When Ga on Si's site next to Mg on Si's site in 4H-SiC (P63mc) (4H polytype, charge 0, spin 3/2, on the hexagonal site of Si and the quasi-cubic site of Si, about Cs symmetry, nucleus: C with 2 Si at 1.82 Å, 1 Ga at 1.99 Å and 1 Mg at 2.08 Å, with the most spin) is calculated with r2SCAN on HSE06 geometries (remark: in a test radical the isotropic part was over 25% off the all-electron value), the isotropic ¹³C hyperfine coupling constant is 27.1 MHz and the dipolar ¹³C hyperfine coupling constant T (A∥ = a_iso + 2T) is 15.9 MHz. We ran hybrid DFT (HSE06) on the Be_C-O_C associate in diamond (C) (charge +1, spin 1/2, about Cs symmetry, nucleus: C with 3 C at 1.50 to 1.51 Å and 1 Be at 1.75 Å, with the most spin) and found that its isotropic ¹³C hyperfine coupling constant is 70.7 MHz, its dipolar ¹³C hyperfine coupling constant T (A∥ = a_iso + 2T) is 39.7 MHz, its local spin population from Voronoi analysis is 0.320 electrons, its net s-electron spin within the atom's projector augmented-wave sphere is 0.017 electrons and its Np↑ − Np↓ in the atom's PAW sphere is 0.214 electrons. When the C_O-Ca_Hf associate in monoclinic HfO2 (P21/c) (charge 0, spin 1, on the O site with 3 Hf at a mean 2.08 Å, about C1 symmetry, nucleus: C with 1 O at 1.33 Å, 3 Hf at 2.34 to 2.75 Å and 1 Ca at 2.42 Å, part of the defect and with the most spin) is calculated with hybrid DFT (HSE06), the isotropic ¹³C hyperfine coupling constant is 60.4 MHz, the dipolar ¹³C hyperfine coupling constant T (A∥ = a_iso + 2T) is -31.9 MHz, the local spin population from Voronoi analysis is 1.251 electrons, the net s-electron spin within the atom's projector augmented-wave sphere is 0.039 electrons and the Np↑ − Np↓ in the atom's PAW sphere is 0.631 electrons. When the C_O-Si_Al associate in alpha-Al2O3 (charge 0, spin 1/2, about C1 symmetry, nucleus: C with 1 Si at 1.80 Å and 3 Al at 1.92 to 2.04 Å, part of the defect and with the most spin) is calculated with PBEsol on HSE06 geometries, the isotropic ¹³C hyperfine coupling constant is 36.6 MHz, the dipolar ¹³C hyperfine coupling constant T (A∥ = a_iso + 2T) is 62.5 MHz and the local spin population from Voronoi analysis is 0.700 electrons. We ran DD-PBE0 on HSE06 geometries on C on N's site next to Li on Al's site in wurtzite AlN (P63mc) (charge 0, spin 1/2, about Cs symmetry, nucleus: C with 1 N at 1.55 Å and 4 Al at 1.90 to 2.27 Å, part of the defect and with the most spin) (remark: this charge is never the stable one) and found that its isotropic ¹³C hyperfine coupling constant is 47.6 MHz, its dipolar ¹³C hyperfine coupling constant T (A∥ = a_iso + 2T) is 55.1 MHz and its local spin population from Voronoi analysis is 0.587 electrons. When the C_B-C_N associate in h-BN (P63/mmc) (at the measured lattice, charge -1, spin 1/2, about C2v symmetry, nucleus: C with 1 C at 1.40 Å and 2 N at 1.41 to 1.42 Å, part of the defect and with the most spin) is calculated with hybrid DFT (HSE06), the isotropic ¹³C hyperfine coupling constant is 63.7 MHz, the dipolar ¹³C hyperfine coupling constant T (A∥ = a_iso + 2T) is 52.0 MHz, the local spin population from Voronoi analysis is 0.429 electrons, the net s-electron spin within the atom's projector augmented-wave sphere is 0.018 electrons and the Np↑ − Np↓ in the atom's PAW sphere is 0.272 electrons.